We ran rev-vdW-DF2 on AlH3I* → AlH2I* + H* on Al/Cu-terminated θ-CuAl2(101) (remark: this method puts whole depositions too far uphill) and found that its reaction energy (each species adsorbed separately) is -0.29 eV. When the reaction Al(CH3)* + H* → Al* + CH4* on Al-terminated D023-ZrAl3(110) is calculated with optB88-vdW//rev-vdW-DF2 (remark: this method puts whole depositions too far uphill), the reaction energy (each species adsorbed separately) is 0.01 eV. We ran RPBE//r²SCAN+rVV10 on the etch step (*Si)2(*SiH)SiH + F2(g) → (*Si)(*SiH)SiHF + *SiF (F2 breaking the Si-Si back bond; doped with As; As in place of a subsurface Si, two bonds from the site) on (100) silicon with a 2×1 dimer reconstruction and every dimer atom singly H-terminated (simulation cell of 1.18 nm²) (remark: not checked against measurements; a state is metallic, and so sensitive to the k-mesh) and found that its reaction energy (from the separated reactants to the product, at the best site found) is -5.95 eV. We ran optB88-vdW//rev-vdW-DF2 on the cleavage of Si(CH3)3(N(C(CH3)(NCH3))(CH3))* into N,N'-dimethylacetamidinate (Me-amd*) and Si(CH3)3* on Ni(111) (Me-amd: N,N'-dimethylacetamidinate) (remark: not checked against measurements) and found that its reaction energy (each species adsorbed separately) is -0.51 eV. We ran rev-vdW-DF2//r²SCAN+rVV10 on the reaction O-H* + O-SnMe3* → (O)2SnMe2* + CH4 (later ligand exchange; following O-H* + SnMe4 → O-SnMe3* + CH4; the grafted Sn is bonded to one O of the surface) on amorphous SiO2 with 4.1 OH per nm² (1.45 nm² cell) (remark: not checked against measurements; one patch of a glass that a learned potential made) and found that its reaction energy (to the separated products, at the best site found) is -0.33 eV. When CH3CHCH* → CH2CHCH* + H* on η2-CuAl(001) (Al/Cu-terminated, axis convention b < c < a) is calculated with RPBE//rev-vdW-DF2 (remark: not checked against measurements), the reaction energy (each species adsorbed separately) is 0.11 eV. We ran RPBE//rev-vdW-DF2 on the elementary step *CH3CH(CH3)OH → *CH3CH(CH3)O + *H on the Si/Ti-terminated (131) facet of TiSi2 (C54 structure, a < b < c) (remark: not checked against measurements) and found that its reaction energy (each species adsorbed separately) is -0.62 eV. We ran RPBE//rev-vdW-DF2 on the decomposition of CH3CH2I* into CH2CH2I* and H* over Ru(0001) with MeCp preadsorbed at 1.9 × 10¹⁴ cm⁻² (in-plane cell area 1.59 nm²) (remark: not checked against measurements; an adsorbed state may be short-lived) and found that its reaction energy (each species adsorbed separately) is 0.46 eV. When the etch step *RuF4 + *F → RuF5(g) (the Ru is an adatom, and takes F from the terrace) on RuAl(110) with 4.0 F per nm² on its terrace (1.00 nm² cell) is calculated with RPBE//r²SCAN+rVV10 (remark: not checked against measurements; its electronic state is in doubt; r2SCAN+rVV10's magnetism here may be an artefact; the open-shell product is less sure), the reaction energy (to the separated products) is 5.03 eV and the desorption energy of the gaseous product (from its lowest adsorbed form found) is 3.71 eV. When the dissociation of adsorbed CHCHCCH(O)CH2CH2CCH into adsorbed CHCHCCH(O)CH2CH2CC and H on Rh(100) is calculated with RPBE//rev-vdW-DF2 (remark: not checked against measurements), the reaction energy (each species adsorbed separately) is -0.02 eV. We ran RPBE//rev-vdW-DF2 on the Mo(111) surface reaction step Al(CH3)3(s) + MoCl5(s) → Al(CH3)3Cl(s) + MoCl4(s), with (s) denoting an adsorbed surface species (remark: this method puts whole depositions too far uphill) and found that its reaction energy (each species adsorbed separately) is 0.75 eV. We ran RPBE//rev-vdW-DF2 on the reaction CH3OH* → CH2OH* + H* on Ir(111) precovered with 1.9 (Cp) per nm² (1.61 nm² cell) (remark: not checked against measurements; the layer has a lower arrangement that the search missed) and found that its reaction energy (each species adsorbed separately) is 0.25 eV. When the etch step (*Ge)2(*GeH)Ge• + FNO(g) → (*Ge)2(*GeH)GeF + NO(g) (the dangling bond taking F from FNO) on (100) germanium with a 2×1 dimer reconstruction and every dimer atom singly H-terminated (simulation cell of 1.28 nm²) is calculated with HSE06-D3(BJ)//r²SCAN+rVV10 (remark: not checked against measurements), the reaction energy (from the separated reactants to the separated products) is -2.07 eV, the reaction energy (from the separated reactants to the adsorbed products, before desorption) is -2.24 eV and the desorption energy of the gaseous product is 0.17 eV. We ran r²SCAN+rVV10//rev-vdW-DF2 on Si2H6(ads) → SiH3SiH2(ads) + H(ads) on Si-terminated NiSi2(111), PF3-precovered at 1.7 nm⁻² (in-plane cell area 1.15 nm²) (remark: not checked against measurements; an adsorbed state may be short-lived) and found that its reaction energy (each species adsorbed separately) is -1.05 eV. When the reaction Mo((CH3)3CN)2* → Mo(CH3C(CH2)(CH3)N)((CH3)3CN)* + H* on Mo/Si-terminated tetragonal MoSi2(110) is calculated with optB88-vdW//rev-vdW-DF2 (remark: this method puts whole depositions too far uphill), the reaction energy (each species adsorbed separately) is 0.28 eV. When the reaction H* + H* → H2(g) (recombinative desorption) at facing atoms of two dimer rows (Ge-H and Sn-H) on H-covered Ge(001)-2×1 (A = 2.56 nm² per surface cell) is calculated with rev-vdW-DF2//r²SCAN+rVV10 (remark: not checked against measurements), the reaction energy (to the separated products) is 1.13 eV, the reaction energy (to the adsorbed products, before desorption) is 1.06 eV and the desorption energy of the gaseous product is 0.07 eV. We ran rev-vdW-DF2 on the reaction CH3N(CH3)CH2C(CH3)O* → CH3CCH2N(CH3)CH3* + O* on Al-terminated Ni2Al3(10-11) (remark: not checked against measurements) and found that its reaction energy (each species adsorbed separately) is -1.40 eV. We ran rev-vdW-DF2 on *AlH(CH3) → *Al(CH3) + *H on NiAl(100) (Al-terminated) (remark: this method puts whole depositions too far uphill) and found that its reaction energy (each species adsorbed separately) is -0.27 eV. We ran rev-vdW-DF2 on the dissociation of adsorbed SiFCH3 into adsorbed SiCH3 and F on Pt(111) (remark: not checked against measurements) and found that its reaction energy (each species adsorbed separately) is 1.54 eV. When the reaction Zr-O + HCl → Zr-Cl + H-O of one molecule with one Zr-O bond in amorphous Zr2Al2O7 network (arithmetic mean across 3 typical bonds) is calculated with r²SCAN on r²SCAN+rVV10 geometries (remark: the same calculation in r2SCAN+rVV10 missed its lab check on reaction energies; a learned potential made the glass; the search is unsure in glasses with a metal; many such bonds gave no path; at some sites the attacked bond doesn't fully break; at some sites it includes a lasting rearrangement of the glass), the reaction energy (from the free gas and the empty glass, negative if favourable) is 2.42 eV. We ran PBE0-D3(BJ) on r²SCAN+rVV10 geometries on the reaction Si-N + H2S → Si-SH + H-N of one molecule with one Si-N bond in SiOCN glass (H atomic fraction 11%, model stoichiometry Si40O40N18C10H14) (single representative site, d(Si–N) = 1.81 Å, attacked Si coordination: 2 O + 2 N, leaving N coordination: 3 Si, ∠Si–N–Si = 106° and 127° to the breaking bond) (remark: the same calculation in r2SCAN+rVV10 missed its lab check on reaction energies; the glass is a bond-switching model) and found that its reaction energy (from the free gas and the empty glass, negative if favourable) is 1.07 eV. When the reaction Ti(NH2)Cp2* → TiCp2(NH)* + H* on N/Ti-terminated TiN(100) is calculated with optB88-vdW//rev-vdW-DF2 (remark: this method puts whole depositions too far uphill), the reaction energy (each species adsorbed separately) is 0.32 eV. When the reaction Hf(NH2)Cp2Cl2* → Hf(HCl)Cp2(NH)Cl* on Hf/N-terminated HfN(100) is calculated with RPBE//rev-vdW-DF2 (remark: this method puts whole depositions too far uphill; an adsorbate's ring lies on the surface, and has nearly left its metal), the reaction energy (each species adsorbed separately) is 1.93 eV. We ran r²SCAN+rVV10 on the etch step (*GeCl)(*Si)2SiCl + H(g) → Si-H-Si, with the radical bridging the two atoms whose bond has parted (H• breaking the Si-Si back bond) on Si0.5Ge0.5(100)-(2×1), with one Cl on each dimer atom (at a site where one Si atom starts bonded to Cl at 2.05, Si at 2.35, Si at 2.36, Ge at 2.47 Å, 1.22 nm² cell) (remark: not checked against measurements; its electronic state is in doubt; one random arrangement of the alloy) and found that its reaction energy (from the separated reactants to the product) is -0.66 eV. When the reaction TiCpCl3* + Si* → TiCpCl2* + SiCl* on Si-terminated TiSi(210) (axes b < c < a) is calculated with rev-vdW-DF2 (remark: this method puts whole depositions too far uphill), the reaction energy (each species adsorbed separately) is -0.27 eV. When the reaction Zn-O + HBr → Zn-Br + H-O of one molecule with one Zn-O bond in amorphous InGaZnO4 network (local environment of one typical 1.98 Å bond: 4 O around the attacked Zn, 3 Zn and 1 In around the departing O, with angles of 86°, 109° and 114° to the bond at the latter) is calculated with rev-vdW-DF2 on r²SCAN+rVV10 geometries (remark: the same calculation in r2SCAN+rVV10 missed its lab check on reaction energies; a learned potential made the glass; other bonds change too; the search is unsure in glasses with a metal; the molecule falls apart with no barrier; the attacked bond doesn't fully break; includes a lasting rearrangement of the glass), the reaction energy (from the free gas and the empty glass, negative if favourable) is 1.46 eV. When Al(hexafluoroacetylacetonate)* → Al* + hexafluoroacetylacetonate* on Cu(111) (hfac: hexafluoroacetylacetonate) is calculated with rev-vdW-DF2 (remark: this method puts whole depositions too far uphill), the reaction energy (each species adsorbed separately) is 2.15 eV. We ran rev-vdW-DF2//r²SCAN+rVV10 on the reaction O-H* + Y(EtCp)3 → O-Y(EtCp)2* + EtCpH (first ligand exchange) on hydroxylated bixbyite Y2O3(111) surface with a bridging OH density of 3.1 nm⁻² (A = 1.94 nm² per surface cell) (remark: not checked against measurements) and found that its reaction energy (from the separated reactants to the separated products) is -0.33 eV, its reaction energy (from the separated reactants to the separated products, at the best site found) is -0.82 eV, its reaction energy (from the separated reactants to the adsorbed products, before desorption) is -1.25 eV and its desorption energy of the gaseous product is 0.92 eV. We ran r²SCAN+rVV10//rev-vdW-DF2 on the reaction Ta((CH3)3CN)(N(CH3)2)2(NH3)* → Ta((CH3)3CN)(N(CH3)2)2(NH2)* + H* on N-terminated ε-TaN(10-11) (remark: this method puts whole depositions too far uphill) and found that its reaction energy (each species adsorbed separately) is -1.56 eV. When the reaction Si3H8* → SiH3SiH2SiH2* + H* on Si-terminated tetragonal WSi2(112) precovered with 4.8 CH3 per nm² (1.24 nm² cell) is calculated with optB88-vdW//rev-vdW-DF2 (remark: not checked against measurements), the reaction energy (each species adsorbed separately) is 0.16 eV. We ran rev-vdW-DF2 on CH3CH(CH2)NCCH3* dissociation to CH3C(CH2)NCCH3* + H* on the CoSi2(110) surface exposing both Co and Si (remark: not checked against measurements; the surface itself rearranges) and found that its reaction energy (each species adsorbed separately) is 0.32 eV. When the etch step *Al + *NH2 + HCl(g) → *Al-Cl + NH3(g) (HCl turning NH2 into NH3; once the site has reacted with 1 HCl) on AlN(10-10), with one OH on each top Al and one H on each top N (0.93 nm² cell) is calculated with HSE06-D3(BJ)//r²SCAN+rVV10 (remark: not checked against measurements; other bonds change too; the surface is metastable, as it has a lower form), the reaction energy (from the separated reactants to the separated products, at the best site found) is -0.19 eV.